First-principles data

At the HSE06 level, monoclinic HfO₂ [P2₁/c] shows a calculated band-gap energy of 5.68 eV. In the lab, it shows a band gap of 5.7 eV (monoclinic).